formula & case & theory & remark & Si 2p XPS chemical shift from the mean binding energy inside the defect-free silicon [eV] \\
\hline
nitrided SiO2/Si(001) & Si atom (bonded to 4 O at 1.61 to 1.63 Å; bonded to the added O; 1.6 Å into the amorphous SiO2 from the interface) at an N dangling bond (backed by two Si) with O in place of the N (charge 0; 1.9 Å into the amorphous SiO2 from the interface) in a stack & HSE06 ΔSCF & atoms' shifts narrowly missed their lab check; one small model of the interface; the frozen core made Si's shifts 12% too large in test molecules; includes this model's interface dipole & 3.78 \\